Within DFT (PBEsol), TiMoCN [P3, no. 143] is found to have a N(E) within ~0.4 eV of E_F of 0.417 states/eV per atom.
Within r2SCAN meta-GGA, YFePd6 [P4/mmm, no. 123] is found to have a N(E) within ~0.4 eV of E_F of 0.621 states/eV per atom, a spin polarization near the Fermi level of -18.35 % and a maximum local spin moment of 3.639 μB.